- Si vacancy (V_Si) near the interface of SiO$_{2}$ with the polar basal faces of 4H-SiC, at a depth of 3.2 Å in 4H-SiC, measured from interface 1 between its Si face (0001) and SiO$_{2}$: DFT-r2SCAN (remark: one site in one model; a metastable level in HSE06; the defect moves or rebonds away from this site; the same calculation in HSE06 missed its lab check) transition level above valence band of 4H-SiC (+1/0) 1.60 eV, transition level above valence band of 4H-SiC (0/-1) 0.83 eV